Re2Mo2S2Se5Te in P3m1, (4,4) superlattice | PBE+D3(BJ) | crystal density 8.291 g/cm^3 | average nearest-neighbor distance 2.497 Å | a-axis length 3.246 Å | cell length c 50.52 Å | mean bond length at the Mo site for 6-fold coordination 2.516 Å | mean bond length at the Re site for 6-fold coordination 2.523 Å
AgAuNi2Pd2Sn2 in P3m1, (1,1) superlattice | GGA-PBEsol | crystal density 10.18 g/cm^3 | average nearest-neighbor distance 2.504 Å | a-axis length 3.993 Å | cell length c 10.31 Å | mean bond length at the Au site for 8-fold coordination 2.743 Å | mean bond length at the Ag site for 8-fold coordination 2.774 Å